First-principles data

We ran transition-state theory on optB88-vdW//r2SCAN+rVV10 (no better than guessing on published processes) on the initial uptake of tricarbonyl(1,3-cyclohexadiene)ruthenium after the inhibitor bis(dimethylamino)dimethylsilane (100 Pa; a layer with a one-molecule gap in each cell wherever it stays) on bare Ru(0001) versus amorphous SiO2 with 4.1 OH per nm² (precursor at 10 Pa) (remark: r2SCAN+rVV10 missed its lab check on sticking probabilities; first steps on ideal surfaces, not a film's selectivity; one patch of a glass that a learned potential made; the limits are for a further step that takes 1 s or no time; the slab has a lower form; this approach missed its lab check on selectivity; uptake on Ru(0001) may be too high; uptake on SiO2 may be too high) and found that its minimum log10 ratio of the uptake rate on Ru(0001) to that on SiO2 at 150 °C is 10.3, its minimum log10 ratio of the uptake rate on Ru(0001) to that on SiO2 at 250 °C is 9.4, its upper end of the range of log10(rate on Ru(0001) / rate on SiO2) for uptake at 150 °C is 12.1 and its upper end of the range of log10(rate on Ru(0001) / rate on SiO2) for uptake at 250 °C is 10.5.